Computed values

When C4H12N2O13Si6 in C2/c is calculated with HSE06, the calculated Eg is 6.8 eV.

When K2Pt(CN)4Cl2 in P21/c is calculated with HSE06, the calculated Eg is 4.0 eV.